{"compound": "SrHfO3", "space_group": "Pnma", "system": "Y substituting for Sr, 1 in 8", "method": "r2SCAN+rVV10", "ΔE_sub [eV]": 1.47}
{"compound": "orthorhombic CaV2O5", "space_group": "Pmmn", "system": "substitutional tantalum impurity at the vanadium site, 1 in every 8 substituted", "method": "r²SCAN", "remark": "doubtful: the moment doesn't fit the electron count, so bands are partly filled on this k-mesh", "cell spin magnetic moment [Bohr magnetons]": 1.113, "maximum local spin moment [Bohr magnetons]": 1.000}
{"compound": "tetragonal Sr4Au2N", "space_group": "I4/mmm", "system": "neutral gold on the strontium site (14-fold site), cell size N_atoms = 35", "method": "rev-vdW-DF2", "D(E) averaged from about 0.4 eV below to about 0.4 eV above E_F [states/eV per atom]": 0.486}
{"compound": "tetragonal La2MoO5", "space_group": "I4/m", "method": "r²SCAN", "unit cell dimension a [Å]": 8.933, "unit cell dimension c [Å]": 6.095}
{"compound": "K2PdNiH6", "space_group": "P-3m1", "system": "(11-20) surface, 5.6 Å film", "method": "r²SCAN", "geometric slab thickness excluding atomic radii [Å]": 4.129, "shortest interatomic distance d_min [Å]": 1.567}
{"compound": "rhombohedral Ru2FeAl", "space_group": "R-3m", "system": "substitutional cobalt impurity at the iron site, 1 in every 8 substituted", "method": "vdW-DF2", "D(E) averaged from about 0.4 eV below to about 0.4 eV above E_F [states/eV per atom]": 0.813, "spin polarization near E_F [%]": 3.79, "cell spin magnetic moment [Bohr magnetons]": 2.698, "maximum local spin moment [Bohr magnetons]": 2.541}
{"compound": "hexagonal NaLiO2", "space_group": "P63/mmc", "system": "(11-20) facet, 8.2 Å thick", "method": "SevenNet-0 (machine-learned potential)", "surface energy γ [J/m2]": 0.56}
{"compound": "rhombohedral Pd3Ni4", "space_group": "R3m", "system": "(11-20) facet, 3.9 Å thick", "method": "GGA-PBEsol", "D(E) averaged from about 0.2 eV below to about 0.2 eV above E_F [states/eV per atom]": 1.771, "spin polarization near E_F [%]": -71.96, "maximum local spin moment [Bohr magnetons]": 0.970}
{"compound": "Au8Cu", "space_group": "I4/mmm", "system": "(001) surface, 3.9 Å film", "method": "r2SCAN+D3(BJ)", "remark": "doubtful", "D(E) averaged from about 0.2 eV below to about 0.2 eV above E_F [states/eV per atom]": 0.310}
{"compound": "triclinic TiMo3Se7Te", "space_group": "P1", "method": "r2SCAN+rVV10", "unit cell dimension a [Å]": 3.367, "b lattice parameter [Å]": 5.866, "unit cell dimension c [Å]": 13.53}
{"compound": "Sc4BiSb2", "space_group": "I-42d", "system": "neutral Sc interstitial, 28-atom cell, from the pure elements", "method": "r²SCAN", "defect formation enthalpy ΔH_f [eV]": 2.77}
{"compound": "tetragonal Zn3Ga2Ge3N8", "space_group": "P-4", "method": "r²SCAN", "unit cell dimension a [Å]": 4.529, "unit cell dimension c [Å]": 8.864}
{"compound": "hexagonal CrNiP", "space_group": "P-62m", "system": "neutral nickel on the chromium site, cell size N_atoms = 27", "method": "GGA-PBEsol", "mean outward relaxation of the nearest neighbours around the defect [Å]": 0.001, "maximum displacement of a host atom from its unrelaxed position [Å]": 0.060}
{"compound": "trigonal Na2TeF6", "space_group": "P312", "method": "TASK", "remark": "doubtful", "orientationally averaged effective hole mass (harmonic average) [m₀]": 4.478}
{"compound": "tetragonal La2FeGaC", "space_group": "P4/mmm", "method": "HSE", "D(E) averaged from about 0.4 eV below to about 0.4 eV above E_F [states/eV per atom]": 0.555, "spin polarization near E_F [%]": 12.41, "maximum local spin moment [Bohr magnetons]": 2.846}
{"compound": "tetragonal CsRb2IrO4", "space_group": "I-4m2", "system": "neutral native oxygen interstitial, cell size N_atoms = 32", "method": "GGA-PBEsol", "remark": "doubtful", "theoretical largest eigenvalue gap in the neighborhood of the Fermi level [eV]": 0.641}